Calculated properties

## tetragonal ordered Hg0.5Cd0.5Te [P-4m2, no. 115], Vac_Hg
HSE06 hybrid DFT results
remark: further charges may be stable
charge-state transition level (+2/0) referenced to the VBM: 0.00 eV
charge-state transition level (+2/0) under the CBM: 0.72 eV

## CuAu-ordered InGaP2 [P-4m2], Ce on In's site
r2SCAN with HSE06 band edges results
remark: further charges may be stable
charge-state transition level (+1/0) referenced to the VBM: 0.27 eV
charge-state transition level (+1/0) under the CBM: 1.48 eV

## orthorhombic NiCo2Ti2 [Cmcm, no. 63]
r2SCAN+SOC results
MAE per unit volume: 0.15 MJ/m³
magnetic anisotropy energy (MAE): 0.029 meV per magnetic atom

## tetragonal strontium titanate (SrTiO3) [P4mm, no. 99], Nb_Ti, growth conditions giving the lowest defect formation energy
r2SCAN with HSE06 band edges results
remark: further charges may be stable; By its imaginary polar vibration the perfect crystal would distort at 0 K, and these numbers are for the undistorted form
midgap formation energy: -1.50 eV

## cubic copper(I) tetracyanoborate (CuBC4N4) [P-43m, no. 215]
GW (G0W0@r2SCAN) results
theoretical energy band gap: 5.61 eV

## BaY2Mg9 [R-3m]
r2SCAN meta-GGA results
bulk modulus B_0: 36 GPa

## hexagonal GaCo3Ge2 [P6/mmm, no. 191]
r2SCAN+SOC results
orbital moment μ_L of Ga for b-axis magnetisation: -0.005 μ_B

## rhombohedral BiCaO3 [R3, no. 146]
r2SCAN meta-GGA results
Ca root mean square displacement (1D RMSD) at 298 K: 0.083 angstrom
Bi root mean square displacement (1D RMSD) at 298 K: 0.075 angstrom
O root mean square displacement (1D RMSD) at 298 K: 0.093 angstrom

## cubic Mg2Li2P3O9N [P213, no. 198], Vac_P
HSE06 hybrid DFT results
charge-state transition level (+3/+1) referenced to the VBM: 2.45 eV
charge-state transition level (+3/+1) under the CBM: 5.01 eV

## Mg5Ga2/β-Ga2O3 (001) stack
r2SCAN with HSE06 band edges results
remark: this method failed its lab check
φ_Bn: -0.18 eV

## hexagonal GST [P-3m1, no. 164]
r2SCAN+SOC results
remark: The undoped crystal's own electrons and holes change the coefficient by 10 μV/K or more up to 10¹⁸ per cm³ at 300 K, up to 10¹⁹ at 600 K and up to 10²⁰ at 900 K, and the second set's often at heavier doping and lower temperature too. Those values hang on the gap, and on giving electrons and holes the same relaxation time. r2SCAN usually makes a gap too narrow. HSE06 gives these bands a gap of 0.25 eV
Seebeck coefficient S_a of the undoped material at 600 K: 71 μV/K
Seebeck coefficient S_a of the undoped material at 900 K: 42 μV/K
Seebeck coefficient along c at zero doping and T = 900 K: 170 μV/K

## tetragonal MoNa3O4Cl [P4/nmm, no. 129], T = 300 K
r2SCAN meta-GGA results
thermal-conductivity-weighted median phonon lifetime: 2.4 ps

## Hf6AuAl2 [P-62m], 197Au Mössbauer spectrum
r2SCAN meta-GGA results
nuclear quadrupole splitting of Au: 4.68 mm/s
electric field gradient (EFG) V_zz at gold nuclei: 44.1 ×10²¹ V/m²
EFG asymmetry (Au): 0.00

## In14BiSb [Amm2]
r2SCAN meta-GGA results
ΔE_hull: 68 meV/atom

## Ruddlesden–Popper In2La2BaO7, Y_Ba, growth conditions giving the lowest defect formation energy
r2SCAN with HSE06 band edges results
formation energy E_f of the defect with charge +1 for a Fermi level at the top of the valence band: -1.03 eV
formation energy E_f of the defect with charge -1 for a Fermi level at the top of the valence band: 6.62 eV

## trigonal Cs2SnN6H12 [P-3, no. 147], Eu_Sn, equilibrated with the crystal's decomposition phases
r2SCAN+rVV10 with HSE06 band edges results
midgap formation energy: 1.17 eV